formula & space group & method & calculated energy band gap [eV] \\
\hline
orthorhombic Ba2Sr2Ca2H7Cl4F & Pmm2 & DFT (r2SCAN) & 2.87 \\
monoclinic KTaW6Si6N18 & C2/m & DFT (r2SCAN) & 0.33 \\
Cd3TeSeS & P63mc & r2SCAN+rVV10 & 0.46 \\
monoclinic LaLu3Cr6O24 & C2 & hybrid DFT (HSE06) & 3.35 \\